Simulation summary

tetragonal Mo5AlTiTa in I4mm was studied in PET-OMat-S (machine-learned potential), where its elastic tensor component C44 equals 55.77 GPa, its Poisson's ratio from the Hill-averaged bulk and shear moduli equals 0.368, its vL (polycrystal) equals 5.289 km/s, its S-wave velocity of the polycrystalline material equals 2.417 km/s and its ΘD (elastic) equals 321.9 K.
tetragonal InAuPd in I4mm (-2.25% uniaxial strain along [001]) was studied in PBEsol, where its mean density of states in a window of roughly ±0.2 eV centred on EF equals 0.357 states/eV per atom, its mean magnitude of the group velocity on the Fermi surface equals 10.38 10⁵ m/s, its E(ε) − E(0) equals 0.959 meV/atom and its axial stress under uniaxial loading (tensile positive) equals -1.191 GPa.
Within PET-OMat-S (machine-learned potential), tetragonal Al4Nb2Nd in I4/mmm is found to have a wavenumber of the lowest-lying optical phonon at the Brillouin zone centre (negative if imaginary) of 123.8 cm-1.
Pb2Sn6Se7S in Cm (+2% biaxial strain in the (010) plane) was studied in PBEsol0, where its calculated minimum direct energy gap equals 1.587 eV.
Within r2SCAN, monoclinic Nb2SnO6 in C2/c (+4.5% biaxial strain in the (001) plane) is found to have a calculated minimum direct energy gap of 2.242 eV.
cubic AlCuAgTi in F-43m was studied in r2SCAN, where its K0 equals 137 GPa.
Within r²SCAN-L, monoclinic Ga7P2As3Sb2 in Cm (at 2 GPa) is found to have a cell volume per atom of 23.1 Å³ per atom.
PbCdSe2 in P3m1 was studied in LDA, where its calculated band gap Eg equals 0.68 eV.
monoclinic CaSrRb2AsP in Pm (+3% uniaxial strain along [100]) was studied in HSE06, where its CBM effective mass equals 0.24 m0.
triclinic Zn2Si2AsP2Sb in P1 was studied in PET-MAD-S 1.6 (machine-learned potential), where its wavenumber of the lowest-lying optical phonon at the Brillouin zone centre (negative if imaginary) equals 81.51 cm-1.
Within OFR2, hexagonal TiRbBr3 in P63/mmc (-2.4% biaxial strain in the (11-20) plane) (remark: doubtful) is found to have a spin polarization near EF of 76.28 %.
Within LC-ωPBE, monoclinic Cd2SrH6 in C2/m is found to have a calculated band gap Eg of 7.24 eV.
Within r2SCAN, tetragonal W7V in P4/mmm is found to have a cell volume per atom of 15.6 Å³ per atom.
trigonal CdHgMgTe3 in P3m1 was studied in PET-OMAD-S (machine-learned potential), where its elastic tensor component C44 equals 8.37 GPa, its Poisson's ratio from the Hill-averaged bulk and shear moduli equals 0.376, its vL (polycrystal) equals 2.979 km/s, its S-wave velocity of the polycrystalline material equals 1.329 km/s and its ΘD (elastic) equals 137.7 K.
Within PBEsol+DMFT, rocksalt CoO in Fm-3m (remark: not the ground state) is found to have a long-time d-shell moment in the paramagnet (maximum over sites) of 2.859 Bohr magnetons and a largest instantaneous d-electron local moment of 2.883 Bohr magnetons.
Within r2SCAN, rocksalt TaC in Fm-3m (+1.6% uniaxial strain along [110]) is found to have a calculated band gap Eg of 0.00 eV.